First-principles data

1. Al(SiH₃) + H₃Si–GeH₃ insertion reaction: CCSD(T) at the basis limit ΔE‡ for insertion 25.57 kJ/mol, reaction energy ΔE -136.36 kJ/mol, singlet-triplet energy gap ΔEST of the attacker 142.10 kJ/mol
2. Al(SiH₃) + H₃Si–SiH₃ insertion reaction: CCSD(T) (PySCF, basis: cc-pV(T+d)Z) ΔE‡ for insertion 43.61 kJ/mol
3. the insertion of AlBr into H3Si-SiH3: CCSD(T) at the basis limit ΔE‡ for insertion 129.09 kJ/mol, reaction energy ΔE -67.97 kJ/mol, singlet-triplet energy gap ΔEST of the attacker 277.34 kJ/mol
4. Al(GeH₃) + H₃Si–GeH₃ insertion reaction: CCSD(T) at the basis limit ΔE‡ for insertion 33.32 kJ/mol, reaction energy ΔE -130.62 kJ/mol